When TiTa2Si2 in P4/mbm is calculated with r²SCAN, the resistivity at 300 K is 25.9 μΩ cm. We ran PET-OMat-S (machine-learned potential) on Mg2PbSiAs4 in I-4 and found that its energy of formation is -0.22 eV per atom. We ran mBEEF on In4GeSb2S in I-42m and found that its energy of formation is -0.21 eV per atom. We ran PBEsol+DMFT on rock-salt TiC in Fm-3m and found that its largest lasting moment of a d shell in the paramagnet is 0.045 μB, its largest instantaneous moment of a d shell is 1.484 μB and its mass enhancement of the quasiparticles is 1.038. We ran r2SCAN+D4 on Na2CdCl4 in Cmmm and found that its lowest optical phonon at the zone centre (negative if imaginary) is 65.61 cm⁻¹, its mean electronic relative permittivity is 2.646 and its long-wavelength refractive index (mean over directions) is 1.627. We ran SG4 on PtAu2Zn3 in P4/mmm and found that its lowest optical phonon at the zone centre (negative if imaginary) is 52.54 cm⁻¹. When Pb4Ge2S3Se3 in C2/m is calculated with MACE-MPA-0 (machine-learned potential), the volume is 26.6 Å³ per atom. When ZrWS4 in P-6m2 is calculated with GFN1-xTB (tight binding) (remark: doubtful: it relaxed to a cell whose proportions differ from the given one's by over 8%), the density of states within about 0.2 eV of the Fermi level is 0.632 states/eV per atom, the shear modulus (Hill average) is 23.33 GPa, the Young's modulus (Hill average) is 61.53 GPa and the Poisson's ratio (Hill average) is 0.319. When MgAl2GeN4 in Pm is calculated with DFT-LDA (remark: doubtful), the hole mass (harmonic mean over directions) is 1.076 m_e. We ran HISS on In3Al2N3Sb2 in R3m and found that its calculated band gap is 0.00 eV. When AuMnO2 in C2/m (on the lattice of AgMnO2) is calculated with HSE, the lowest optical phonon at the zone centre (negative if imaginary) is 102.4 cm⁻¹. We ran GGA-PBEsol on La6MoO12 in R-3 (-0.75% (10-10) biaxial strain) and found that its volume is 15.5 Å³ per atom. When CaCdCu4O6 in Pmm2 (+3% (100) biaxial strain) is calculated with r²SCAN (remark: doubtful: two programs disagree under PBEsol), the shortest distance from Cu to its first shell of neighbours is 1.879 Å. We ran HSE06+D3(BJ) on TiMo3S6Te2 in P3m1 (+3% (0001) biaxial strain) and found that its density of states within about 0.4 eV of the Fermi level is 0.139 states/eV per atom, its energy relative to the unstrained cell is 25.83 meV/atom and its mean in-plane stress, positive in tension is 7.086 GPa. When B4PN3 in Imm2 is calculated with GFN1-xTB (tight binding), the hole mass (harmonic mean over directions) is 1.194 m_e and the highest zone-centre vibration of the computed cell is 1217 cm⁻¹. We ran r²SCAN on MgIrZn in Amm2 and found that its electron-phonon coupling constant λ is 0.196 and its electrons' mean free path at 300 K is 18.02 nm. When C2INO in P-1 is calculated with HSE06+D3, the lowest optical phonon at the zone centre (negative if imaginary) is 27.92 cm⁻¹. We ran GGA-PBEsol on B20 ReSi and found that its resistivity at 300 K is 63.2 μΩ cm. When CaO3 in Aea2 is calculated with vdW-DF3-opt2, the calculated band gap is 2.28 eV. We ran GGA-PBEsol on Li6OTe2 in Fm-3m and found that its mean electron mass is 0.30 electron masses. We ran SevenNet-l3i5 (machine-learned potential) on Hf3VP4 in P3m1 (remark: without LO-TO splitting) and found that its top optical phonon is 382 cm⁻¹. When ReOs in Pmma is calculated with RPA@r2SCAN, the energy of mixing from Re and Os in the P63/mmc structure is -110.2 meV/atom. We ran N12 on Ca4PAsI2 in P2/m (remark: doubtful) and found that its mean electron mass is 0.45 electron masses. We ran SevenNet-l3i5 (machine-learned potential) on CaPdAg4 in F-43m and found that its volume is 19.8 Å³ per atom.